Calculated properties

dipolar dissociation (DD) channel e⁻ + C2H5Cl → H⁻ + [CH3CHCl]⁺ + e⁻ (gas phase), parent molecule: chloroethane; r2SCAN-D4//ωB97X-D3(BJ) (remark: not checked against measurements); thermodynamic threshold (T = 0 K): 11.10 eV
clean m-ZrO2(-111), F atom (bonded to C, and to Zr of the surface) of intact adsorbed hexafluoroacetylacetone (enol), coverage 0.75 × 10¹⁴ cm⁻²; r2SCAN ΔSCF on r2SCAN+rVV10 geometries (remark: its lab check passed, but had no case like this; at best metastable, as a reacted form is lower); BE(F 1s) relative to E_vac of the surface prior to adsorption (single-line experimental calibration): 692.76 eV
(11-20) 180° domain wall in wurtzite Al0.500Sc0.500N, inversion domain boundary of armchair type, one random atomic arrangement on 240 sites, no configurational averaging; HSE06 on r2SCAN+rVV10 geometries (remark: not checked against measurements); domain-wall energy: 119 mJ/m²
CHCHCH* dissociation into C2H2* and CH* on the N/Ti-terminated TiN(100) surface; r2SCAN+rVV10//rev-vdW-DF2 (remark: not checked against measurements); ΔE_rxn (species adsorbed separately): 1.64 eV
gas-phase dissociative electron attachment e⁻ + Te(OH)(OMe) → Te(OH)⁻ + OCH3; B2GP-PLYP-D3(BJ)//ωB97X-D3(BJ) (remark: not checked against measurements); thermodynamic threshold (T = 0 K): 0.62 eV
SiH3(NMe2) adsorbed on a free monolayer of MoS2, molecularly adsorbed at 0.72 per nm²; RPA+rSE@PBEsol//r2SCAN+rVV10 (remark: not checked against measurements); ΔE_ads (negative means binding): -0.48 eV
reaction cyclo[CH(Si)CHCHCHCH]* → (Cp)* + Si* on Ni/Si-terminated NiSi(111); harmonic transition-state theory on r2SCAN+rVV10//rev-vdW-DF2 (remark: the same calculation in rev-vdW-DF2 missed its lab check on barriers); log10(k_f/s⁻¹) at 200 °C: 9.3; log10(k_f/s⁻¹) at 300 °C: 10.1; log10(k_f/s⁻¹) at 400 °C: 10.7; log10 of the site-normalized backward rate constant in s⁻¹ at unit coverages, 300 °C: 4.0
pristine wurtzite ZnO(10-10), reaction SiMe3(NMe2) → SiMe3* + NMe2* (dissociative adsorption), 1.34 nm² slab cell; r2SCAN+rVV10 (remark: a structure isn't fully relaxed; charge probably enters the slab's conduction band, so it's sensitive to the k-mesh and method); ZPE correction to the reaction energy, separated reactants → product: -0.02 eV
gas-phase dissociative electron attachment e⁻ + SiH3(tBu) → SiH2(tBu)⁻ + H; B2GP-PLYP-D3(BJ)//ωB97X-D3(BJ) (remark: not checked against measurements); thermodynamic threshold (T = 0 K): 2.64 eV
diamond-cubic Ge in Fd-3m, interstitial Co; DD-RSH-CAM (remark: this charge state isn't settled); nearest-neighbour Co–Ge distance, charge state +1: 2.48 Å
epitaxial In0.5Ga0.5As on InP(001) with no misfit strain relaxation, mean line of the regular In atoms inside the InP in a stack; PBEsol ΔSCF on HSE06 geometries (remark: one small model of the interface; the alloy is an ordered stand-in; includes this model's interface dipole); ΔBE(In 3d) vs. the In0.5Ga0.5As interior mean: 0.13 eV
pristine Mo(110), reaction imidazole → C3H3N2* + H* (by C-H scission), lateral cell area: 1.12 nm²; RPBE//r2SCAN+rVV10 (remark: not checked against measurements); reaction energy from the separated reactants to the adsorbed products, with the surface annealed: -1.72 eV
amorphous InGaZnO4 (cooled at 3 K/ps), O atom (bonded to 1 Ga and 3 Zn at 1.83 to 2.30 Å), defect-free, quenched sample 8; r2SCAN with semicore states (remark: such values missed their lab check; a learned potential made the glass); ¹⁷O quadrupolar coupling constant C_Q: 3.05 MHz
B3 AlAs, substitutional Ru impurity at the Al site, charge state +1, free-carrier scattering neglected; HSE06 (partly with r2SCAN force constants) + T-matrix and Boltzmann transport (remark: the same calculation in r2SCAN missed its lab check on dopants that give free carriers; the defect's scattering is probably a little low); phononic thermal conductivity at 300 K with 1 × 10¹⁷ defects per cubic centimeter: 99.9 W/(m K); phonon thermal conductivity at 300 K and a defect density of 1 × 10¹⁸ cm⁻³: 98.0 W/(m K); lattice thermal conductivity at 300 K for a defect concentration of 1 × 10¹⁹ cm⁻³: 83.9 W/(m K); phononic thermal conductivity at 300 K with 1 × 10²⁰ defects per cubic centimeter: 44.9 W/(m K); phonon thermal conductivity at 300 K and a defect density of 1 × 10²¹ cm⁻³: 16.5 W/(m K)
erbium-doped Hf0.5Zr0.5O2, monoclinic P21/c polymorph, 12.5% cation-site substitution, 3.12% of O sites vacant as compensation, no applied stress, one SQS realization with cell contents Hf14Zr14Er4O62; DFT-r2SCAN (remark: not checked against measurements); short lattice constant of the pseudocubic cell: 5.176 Å; median of the three pseudocubic lattice parameters: 5.220 Å; longest pseudocubic axis: 5.334 Å
Si at the fcc Ir Σ5 (310)[001] symmetric tilt GB, energetically preferred interstitial position, 0.94 nm² of boundary area per solute atom; DFT-r2SCAN (remark: this method missed its lab check); solute binding energy relative to a substitutional site in bulk Ir, negative if bound: -0.91 eV
gaseous Ir(C2H4)2, name: bis(ethylene)iridium; B2GP-PLYP-D3(BJ)//ωB97X-D3(BJ) (remark: not checked against measurements); ionisation energy (vertical): 7.65 eV; electron affinity E(optimized neutral) − E(optimized anion): 0.94 eV; vertical detachment energy of the anion: 1.48 eV
monoclinic HfO2 in #14, O interstitial, charge 0, on the O site with 3 Hf at 2.04 to 2.14 Å, atom: Hf with 8 O at 2.07 to 2.29 Å, 2.2 Å from the defect; DFT-r2SCAN; ground-state Bader charge of Hf: 2.65 e; Hf Bader charge variation ΔQ with respect to the perfect lattice: 0.00 e
α-cristobalite SiO2(101) with single silanols (one OH per surface Si) at 4.9 per nm², reaction Mg-O-H* + Hf(NMe2)4 → Mg-O-Hf(NMe2)3* + HNMe2 (next cycle's ligand exchange; following O-H* + MgCp2 → O-Mg(C5H5)* + CpH and then O-Mg(C5H5)* + H2O → O-Mg(OH)* + CpH; the grafted Mg is bonded to two O and one OH of the surface), 1.63 nm² slab cell; r2SCAN+rVV10 (remark: this method missed its lab check on barriers; a barrierless path may exist; a lower path may exist; the reference surface relaxed to a lower form); saddle-point energy relative to the separated reactants: -1.18 eV; E_a,rev (from adsorbed products): 1.14 eV; maximum uphill energy along the full pathway through desorption, from any state to any later one: 1.26 eV
Ru atom inserted into amorphous Al2SiO5, in the -1 charge state, mean over the most stable site of each cell; DFT-r2SCAN (remark: a learned potential made the glass); Bader charge of Ru: -0.46 e; total spin magnetic moment: 1 μB
amorphous oxide with a metal composition of In:Ga:Zn = 2:1:1, Ga atom (bonded to 4 O; 3.64 Å from the defect) at an O vacancy holding two H (charge +2; as one H on metal and a hydroxyl; the missing O was bonded to 3 In and 1 Zn; nearest metals Zn at 1.8 Å, In at 2.1 Å, In at 2.4 Å, In at 2.4 Å and Ga at 3.8 Å); DFT-r2SCAN (remark: such values missed their lab check; a learned potential made the glass); C_Q (e²qQ/h) of ⁷¹Ga: -12.3 MHz; asymmetry parameter of the nuclear quadrupole interaction: 0.37
surface reaction BO(ads) → B(ads) + O(ads) on Si-terminated t-MoSi2(112), t = tetragonal; harmonic transition-state theory on rev-vdW-DF2 (remark: this method missed its lab check on barriers; the surface itself rearranges; an adsorbed atom has sunk below the surface; a lower path, on which other bonds change too, may exist); log10 of the site-normalized backward rate constant in s⁻¹ at unit coverages, 300 °C: 0.1
non-crystalline sp² BN, across 5 models of 132 atoms each; r2SCAN+rVV10 (remark: the glass is a bond-switching model); density: 2.12 g/cm³
reaction cod* + O* → cyclo[CCH2CH2CHCHCH2CH2CH]* + OH* on Rh(211), cod: 1,5-cyclooctadiene; r2SCAN+rVV10//rev-vdW-DF2 (remark: the same calculation in rev-vdW-DF2 missed its lab check; the slab's lower magnetic state isn't used); E_a relative to separately adsorbed reactants: 1.17 eV